{"compound": "amorphous InGaZnO4 (cooled at 270 K/ps)", "system": "O atom (bonded to 2 In and 1 Ga; 2.99 Å from the defect) at an O vacancy holding one H (charge +1; as H on metal; the missing O was bonded to 2 In and 1 Ga; nearest metals Ga at 1.9 Å, In at 2.1 Å, In at 2.5 Å, Ga at 3.5 Å and In at 3.5 Å)", "method": "LAK on r2SCAN geometries", "remark": "such values missed their lab check; a learned potential made the glass", "¹⁷O quadrupole coupling constant (C_Q) [MHz]": 5.64}